r²SCAN+rVV10 run on Al₇LiAs₆Se₂ (Pmc2₁, No. 26) finished: density = 3.66 g/cm³, energy above competing phases = 8 meV/atom, cohesive energy = 3.98 eV/atom